Sr2TeH2(100) slab (#139), 8.2 Å thick film by mBEEF -> computed min. direct gap 0.916 eV
HgAsP (R3m), (11-20) surface, 5.1 Å film by GW (G₀W₀@PBE) -> computed min. direct gap 1.986 eV